With r²SCAN+U+rVV10, we obtain for the tetragonal CuNOF$_{4}$ (110) surface (I4cm) a surface energy per unit area of 0.31 J/m2.

Calculations on the triclinic Nb$_{2}$LaBaO$_{3}$N$_{3}$ (10$\bar{1}$) surface (P1) with r2SCAN yield a surface energy per unit area of 1.41 J/m2.

Calculations on the monoclinic Nb$_{3}$TaTiHfO$_{8}$N$_{4}$ (31$\bar{1}$) surface (P2$_{1}$) with r2SCAN yield a surface energy per unit area of 1.29 J/m2.

Calculations on the monoclinic Cs$_{3}$KNa$_{2}$Y$_{2}$O$_{2}$F$_{10}$ (100) surface (C2/c) with r²SCAN+rVV10 yield a surface energy per unit area of 0.47 J/m2.

With r2SCAN, we obtain for the (102) surface of Li2Zr3Pt2AuIn3 (I-4m2) (remark: may be polar) a surface energy per unit area of 1.63 J/m2.

With r2SCAN, we obtain for the monoclinic Ta$_{2}$ZnCuCaN$_{5}$ (110) surface (Cc) (remark: may be polar) a surface energy per unit area of 1.40 J/m2.

Calculations on the orthorhombic intermetallic Hf$_{2}$Nb$_{5}$Tc (011) surface (Pmm2) with r2SCAN yield a surface energy per unit area of 2.29 J/m2.

Calculations on the (111) surface of Pd4BH3 (Pbam) with r2SCAN yield a surface energy per unit area of 0.71 J/m2.

With r2SCAN, we obtain for the (110) surface of MgScCrS4 (Imma) a surface energy per unit area of 0.62 J/m2.

Calculations on the (100) surface of γ-GeTe (Pnma) with r²SCAN+rVV10 yield a surface energy per unit area of 0.27 J/m2.

Calculations on the tetragonal silver magnesium aluminum sulfide AgMg$_{2}$AlS$_{4}$ (101) surface (I$\bar{4}$2m) with r2SCAN yield a surface energy per unit area of 0.66 J/m2.

Calculations on the rhombohedral bismuth manganese titanium oxide Bi$_{2}$MnTiO$_{6}$ (01$\bar{1}$2) surface (R3) with r2SCAN (remark: may be polar) yield a surface energy per unit area of 0.68 J/m2.

With PBEsol, we obtain for the rhombohedral intermetallic Y$_{4}$NiRh$_{2}$Pd (11$\bar{2}$3) surface (R$\bar{3}$m) (spin polarisation off) a surface energy per unit area of 1.38 J/m2.

Calculations on the orthorhombic bismuth indium oxide BiInO$_{3}$ (110) surface (Pna2$_{1}$) with r2SCAN yield a surface energy per unit area of 0.85 J/m2.

Calculations on the hexagonal intermetallic BaPt$_{3}$Zn$_{2}$ (30$\bar{3}$1) surface (P6/mmm) with r2SCAN yield a surface energy per unit area of 1.22 J/m2.

With r2SCAN, we obtain for the rhombohedral intermetallic Y$_{2}$Mg$_{2}$Zn$_{15}$ (01$\bar{1}$2) surface (R$\bar{3}$m) a surface energy per unit area of 1.17 J/m2.